Crystal & Case & Method & Remark & Result \\
\hline
clean, 2×1-reconstructed (001) face of silicon & band of the umbrella of SiH3 bonded to C (mixed with the antisymmetric deformation of SiH3 bonded to C; one mode per cell) at the reacting site after the step SiH4(g) → SiH3* + H* (at the two atoms of one dimer (bare Si and bare C)), cell covering 2.4 square nanometres & r2SCAN+rVV10 & the structure has an imaginary mode, so may not be a minimum; the product may have lower forms & harmonic frequency 946 1/cm; ω$_{harm}$ (D in place of H) 690 1/cm \\
(101)-oriented alpha-cristobalite SiO$_2$ with 4.9 Q3 Si-OH surface sites per nm² & band of the twist of CH2 bonded to C and Si (mixed with the rock of CH3 bonded to C; the higher in wavenumber of 2 such; one mode per cell) at the reacting site after the step O-H* + Si(nPr)Cl3 → O-Si(nPr)Cl2* + HCl, cell covering 1.6 square nanometres & rev-vdW-DF2 & such values missed their lab check in r2SCAN+rVV10; the product may have lower forms & harmonic frequency 1195 1/cm \\